Computed values

Compound; Symmetry; System; Method; Remark; net unpaired spin inside the atomic Voronoi polyhedron [electrons]
baddeleyite-type HfO₂; -; vacant O site paired with a Sn substitutional on Hf, charge -1, spin 1/2, on the O site with 3 Hf at a mean 2.08 Å, about C1 symmetry, nucleus: Hf with 6 O at 2.03 to 2.19 Å, 3.4 Å from the atom with the most spin; DD-PBE0 on HSE06 geometries; -; 0.100
4H-SiC; -; vacant C site paired with a Mg substitutional on Si, 4H polytype, charge -1, spin 1/2, on the hexagonal site of C and the quasi-cubic site of Si, about Cs symmetry, nucleus: Si with 4 C at 1.88 to 1.89 Å, 3.01 Å from the atom with the most spin; PBEsol on HSE06 geometries; -; 0.022
diamond cubic Si; Fd-3m; Zn on Si's site next to interstitial Cu, charge 0, spin 1/2, about Cs symmetry, nucleus: Si with 4 Si at 2.36 to 2.37 Å, 3.82 Å from the atom with the most spin, mean of 2 alike; r2SCAN on HSE06 geometries; -; 0.027
β-Si3N4; P63/m; vacancy of N next to interstitial H, charge -1, spin 1/2, on the N site with 3 Si at a mean 1.74 Å, about C1 symmetry, nucleus: Si with 1 H at 1.71 Å and 3 N at 1.77 to 1.81 Å, 2.93 Å from the atom with the most spin; DD-PBE0 on HSE06 geometries; this charge is never the stable one; 0.156